* rhombohedral MoSiC2 (space group No. 160): PBEsol elastic stiffness constant C13 122.0 GPa, elastic stiffness constant C33 435.2 GPa, elastic stiffness constant C44 73.57 GPa, polarization-averaged intraband plasma energy 3.129 eV, in-plane Drude plasma frequency 3.446 eV, c-axis unscreened plasma energy 2.373 eV